Computed values

compound; symmetry; system; functional; result
hexagonal Ni₇Fe₂; P-62m; -1.2% (10-10) biaxial strain; DFT (PBEsol); net moment 1.0 μB/atom
trigonal In₉PdNi₅; P31m; -; DFT (PBEsol); energy of formation -0.2 eV/atom
orthorhombic Al₄Cu₃CoTa₄; Amm2; under an applied pressure of 15 GPa; r2SCAN meta-GGA; "lattice constant a 7.840 Å; lattice constant b 4.897 Å; lattice constant c 8.292 Å; density 11.28 g/cm³; mean distance to the nearest neighbour 2.485 Å; shortest distance from Co to its first shell of neighbours 2.329 Å"
orthorhombic Pt₈Nb₃Zr; Immm; -; SevenNet-l3i5 (machine-learned potential); energy of formation -0.8 eV/atom